Computed values

Crystal  Case  Method  Remark  Result
amorphous Ga-Zn oxide (Ga:Zn = 1:2)  Zn atom (bonded to 4 O; to 3 O without the defect; 2.59 Å from the defect) at an O vacancy with one H 2.1 Å away (charge +1; as H on metal; the missing O was bonded to 3 Ga; the metals nearest to the vacant site are Ga at 1.9 Å, Ga at 2.2 Å, Ga at 2.4 Å, Zn at 2.6 Å and Zn at 2.7 Å)  HSE06 on r2SCAN geometries  such values missed their lab check; a learned potential made the glass  quadrupole coupling C_Q of ⁶⁷Zn 35.2 MHz
amorphous indium-zinc oxide (2:1 In:Zn)  Zn atom (bonded to 4 O; 3.63 Å from the defect) at an O vacancy holding two H (charge 0; as two H on metals; the missing O was bonded to 4 In; nearest metals In at 1.7 Å, In at 2.4 Å, In at 2.4 Å, In at 2.8 Å and Zn at 3.7 Å)  HSE06 on r2SCAN geometries  such values missed their lab check; a learned potential made the glass; includes a lasting rearrangement of the glass  quadrupole coupling C_Q of ⁶⁷Zn 29.8 MHz
amorphous multicomponent oxide with In, Ga and Zn cations in a mole ratio of 1:2:1  Zn atom (bonded to 4 O; 2.79 Å from the defect) at an O vacancy (charge 0; the missing O was bonded to 1 In and 2 Ga; nearest metals Ga at 1.6 Å, In at 1.9 Å, Ga at 2.4 Å, Zn at 2.8 Å and In at 3.6 Å)  LAK on r2SCAN geometries  such values missed their lab check; a learned potential made the glass  quadrupole coupling C_Q of ⁶⁷Zn 14.7 MHz
amorphous indium-zinc oxide (1:3 In:Zn)  Zn atom (bonded to 4 O; 3.94 Å from the defect) at an O vacancy with one H 4.1 Å away (charge -1; as H on metal; the missing O was bonded to 1 In and 3 Zn; the metals nearest to the vacant site are In at 1.4 Å, Zn at 1.8 Å, Zn at 2.1 Å, Zn at 2.7 Å and Zn at 3.3 Å)  DFT-r2SCAN  such values missed their lab check; a learned potential made the glass; it may ionize in a larger cell; metals trap two of the electrons, and in HSE06 such forms are almost never as stable as charge +1  quadrupole coupling C_Q of ⁶⁷Zn 16.2 MHz; field-gradient asymmetry η 0.40
amorphous In-Ga-Zn oxide (In:Ga:Zn = 2:1:2)  Zn atom (bonded to 4 O; 3.93 Å from the defect) at an O vacancy (charge 0; the missing O was bonded to 2 In and 2 Ga; nearest metals In at 1.9 Å, Ga at 2.1 Å, Ga at 2.2 Å, In at 2.4 Å and Zn at 2.9 Å)  HSE06 on r2SCAN geometries  such values missed their lab check; a learned potential made the glass; it may ionize in a larger cell; the sign means little, as η is near 1  quadrupole coupling C_Q of ⁶⁷Zn 22.4 MHz
amorphous Ga-Zn oxide (Ga:Zn = 1:1)  Zn atom (bonded to 4 O at 1.90 to 2.05 Å), defect-free, quenched sample 6  LAK on r2SCAN geometries  such values missed their lab check; a learned potential made the glass  quadrupole coupling C_Q of ⁶⁷Zn -22.6 MHz
amorphous indium-zinc oxide (5:1 In:Zn)  Zn atom (bonded to 4 O at 1.92 to 2.05 Å), defect-free, quenched sample 4  r2SCAN with semicore states  such values missed their lab check; a learned potential made the glass  quadrupole coupling C_Q of ⁶⁷Zn 18.0 MHz
amorphous gallium-zinc oxide (1:5 Ga:Zn)  Zn atom (bonded to 4 O; 3.24 Å from the defect) at an O vacancy holding one H (charge +1; as H on metal; the missing O was bonded to 1 Ga and 2 Zn; nearest metals Zn at 1.7 Å, Zn at 1.9 Å, Ga at 2.4 Å, Zn at 2.8 Å and Zn at 2.8 Å)  DFT-r2SCAN  such values missed their lab check; a learned potential made the glass  quadrupole coupling C_Q of ⁶⁷Zn -14.8 MHz; field-gradient asymmetry η 0.58
amorphous indium-zinc oxide (1:1 In:Zn)  Zn atom (bonded to 4 O at 1.91 to 2.16 Å), defect-free, quenched sample 7  r2SCAN with semicore states  such values missed their lab check; a learned potential made the glass  quadrupole coupling C_Q of ⁶⁷Zn 25.7 MHz
amorphous indium-zinc oxide (1:5 In:Zn)  Zn atom (bonded to 5 O; 3.80 Å from the defect) at interstitial H (charge -1; as H on metal; nearest metals Zn at 1.6 Å, Zn at 1.7 Å, Zn at 2.9 Å, Zn at 3.2 Å and Zn at 3.2 Å)  LAK on r2SCAN geometries  such values missed their lab check; a learned potential made the glass; usually not the lowest form at this charge; includes a lasting rearrangement of the glass  quadrupole coupling C_Q of ⁶⁷Zn 27.9 MHz
amorphous multicomponent oxide with In, Ga and Zn cations in a mole ratio of 2:1:3  Zn atom (bonded to 4 O; 3.83 Å from the defect) at an O vacancy (charge +2; the missing O was bonded to 1 In, 1 Ga and 2 Zn; nearest metals Zn at 2.1 Å, Zn at 2.3 Å, In at 2.4 Å, Ga at 2.4 Å and Zn at 3.3 Å)  HSE06 on r2SCAN geometries  such values missed their lab check; a learned potential made the glass  quadrupole coupling C_Q of ⁶⁷Zn 22.3 MHz
amorphous multicomponent oxide with In, Ga and Zn cations in a mole ratio of 4:1:1  Zn atom (bonded to 4 O; 3.41 Å from the defect) at an O vacancy holding two H (charge 0; as two H on metals; the missing O was bonded to 4 In; nearest metals In at 2.1 Å, In at 2.2 Å, In at 2.3 Å, In at 2.4 Å and Ga at 3.2 Å)  LAK on r2SCAN geometries  such values missed their lab check; a learned potential made the glass; the sign means little, as η is near 1  quadrupole coupling C_Q of ⁶⁷Zn 12.9 MHz
amorphous multicomponent oxide with In, Ga and Zn cations in a mole ratio of 1:1:2  Zn atom (with a share of the trapped electrons; neighbours O at 2.03, 2.04 and 2.04 Å; nearest metal In at 2.77 Å; 2.45 Å from the defect) at interstitial H (charge -1; as a hydroxyl; nearest metals Zn at 2.4 Å, Zn at 2.4 Å, Zn at 2.5 Å, Zn at 2.8 Å and In at 2.9 Å)  HSE06 on r2SCAN geometries  such values missed their lab check; a learned potential made the glass; it may ionize in a larger cell; metals trap two of the electrons, and in HSE06 such forms are almost never as stable as charge +1; includes a lasting rearrangement of the glass; the sign means little, as η is near 1  quadrupole coupling C_Q of ⁶⁷Zn -15.0 MHz; field-gradient asymmetry η 0.96
amorphous indium-zinc oxide (1:2 In:Zn)  Zn atom (bonded to 4 O at 1.88 to 2.28 Å), defect-free, quenched sample 6  LAK on r2SCAN geometries  such values missed their lab check; a learned potential made the glass  quadrupole coupling C_Q of ⁶⁷Zn 33.7 MHz
amorphous multicomponent oxide with In, Ga and Zn cations in a mole ratio of 1:1:4  Zn atom (bonded to 4 O at 1.91 to 2.09 Å) (the lower in coupling of 2 such), defect-free, quenched sample 6  LAK on r2SCAN geometries  such values missed their lab check; a learned potential made the glass  quadrupole coupling C_Q of ⁶⁷Zn 23.3 MHz
amorphous multicomponent oxide with In, Ga and Zn cations in a mole ratio of 2:3:1  Zn atom (bonded to 5 O; 2.44 Å from the defect) at interstitial H (charge -1; as a hydroxyl; nearest metals Zn at 2.3 Å, Zn at 2.4 Å, In at 2.6 Å, Ga at 2.6 Å and Ga at 2.7 Å)  DFT-r2SCAN  such values missed their lab check; a learned potential made the glass; metals trap two of the electrons, and in HSE06 such forms are almost never as stable as charge +1; includes a lasting rearrangement of the glass  quadrupole coupling C_Q of ⁶⁷Zn 22.7 MHz; field-gradient asymmetry η 0.29
amorphous gallium-zinc oxide (2:1 Ga:Zn)  Zn atom (bonded to 5 O; to 6 O without the defect; 3.60 Å from the defect) at an O vacancy holding one H (charge +1; as H on metal; the missing O was bonded to 3 Ga; nearest metals Ga at 1.7 Å, Ga at 2.1 Å, Ga at 3.0 Å, Ga at 3.0 Å and Zn at 3.1 Å)  DFT-r2SCAN  such values missed their lab check; a learned potential made the glass  quadrupole coupling C_Q of ⁶⁷Zn 18.3 MHz; field-gradient asymmetry η 0.70
amorphous InGaZnO4 (cooled at 270 K/ps)  Zn atom (bonded to 4 O; 2.63 Å from the defect) at an O vacancy with one H 3.6 Å away (charge -1; as H on metal; the missing O was bonded to 2 In and 1 Ga; the metals nearest to the vacant site are Zn at 1.5 Å, In at 1.9 Å, Zn at 2.1 Å, Zn at 2.6 Å and Ga at 3.0 Å)  LAK on r2SCAN geometries  such values missed their lab check; a learned potential made the glass; metals trap two of the electrons, and in HSE06 such forms are almost never as stable as charge +1; includes a lasting rearrangement of the glass  quadrupole coupling C_Q of ⁶⁷Zn 36.2 MHz
amorphous multicomponent oxide with In, Ga and Zn cations in a mole ratio of 5:1:6  Zn atom (bonded to 4 O at 1.93 to 2.04 Å), defect-free, quenched sample 5  LAK on r2SCAN geometries  such values missed their lab check; a learned potential made the glass  quadrupole coupling C_Q of ⁶⁷Zn -16.1 MHz
amorphous multicomponent oxide with In, Ga and Zn cations in a mole ratio of 1:3:6  Zn atom (neighbours O at 1.90, 1.93 and 2.08 Å; H at 1.68 Å; nearest metal Ga at 3.05 Å; 1.68 Å from the defect) at an O vacancy with one H 4.0 Å away (charge -1; as H on metal; the missing O was bonded to 2 Ga and 2 Zn; the metals nearest to the vacant site are Ga at 1.3 Å, Zn at 1.8 Å, Zn at 2.0 Å, Zn at 3.1 Å and Ga at 3.6 Å)  DFT-r2SCAN  such values missed their lab check; a learned potential made the glass; metals trap two of the electrons, and in HSE06 such forms are almost never as stable as charge +1; includes a lasting rearrangement of the glass  quadrupole coupling C_Q of ⁶⁷Zn -17.4 MHz; field-gradient asymmetry η 0.45
amorphous multicomponent oxide with In, Ga and Zn cations in a mole ratio of 1:3:2  Zn atom (bonded to 4 O; 2.43 Å from the defect) at interstitial H (charge -1; as a hydroxyl; nearest metals Ga at 2.3 Å, Zn at 2.4 Å, Zn at 2.7 Å, In at 2.8 Å and Ga at 2.8 Å)  HSE06 on r2SCAN geometries  such values missed their lab check; a learned potential made the glass; metals trap two of the electrons, and in HSE06 such forms are almost never as stable as charge +1; includes a lasting rearrangement of the glass  quadrupole coupling C_Q of ⁶⁷Zn 39.6 MHz
amorphous multicomponent oxide with In, Ga and Zn cations in a mole ratio of 1:4:1  Zn atom (bonded to 5 O; to 4 O without the defect; 2.73 Å from the defect) at interstitial H (charge -1; as a hydroxyl; nearest metals Ga at 2.5 Å, Zn at 2.5 Å, Ga at 2.5 Å, Ga at 2.5 Å and Ga at 2.7 Å)  LAK on r2SCAN geometries  such values missed their lab check; a learned potential made the glass; metals trap two of the electrons, and in HSE06 such forms are almost never as stable as charge +1; includes a lasting rearrangement of the glass; the sign means little, as η is near 1  quadrupole coupling C_Q of ⁶⁷Zn 25.6 MHz